DFT results

ordered Ga0.5Al0.5Sb [Pca21], (110) slab, 10.6 Å film
functional: optB88-vdW
computed smallest direct gap: 0.444 eV

ordered Sc0.2In0.8N [Cm], (010) slab, 5.3 Å film
functional: r2SCAN meta-GGA
electron affinity: 4.02 eV